DFT results

When RbLi2F3 (I4/mmm) is calculated with r2SCAN, the absolute value of the nuclear quadrupole coupling constant of lithium is 0.068 MHz and the maximum lithium nuclear quadrupole resonance (NQR) frequency is 0.034 MHz.
We ran r2SCAN on laurionite-type Ba(OH)Cl and found that its absolute value of the nuclear quadrupole coupling constant of oxygen is 8.26 MHz, its maximum oxygen nuclear quadrupole resonance (NQR) frequency is 2.48 MHz, its zz component of the H electric-field-gradient tensor in its principal axis system is 4.29 ×10²¹ V/m², its asymmetry parameter of the electric field gradient at H is 0.01, its absolute value of the nuclear quadrupole coupling constant of hydrogen is 0.297 MHz and its maximum hydrogen nuclear quadrupole resonance (NQR) frequency is 0.223 MHz.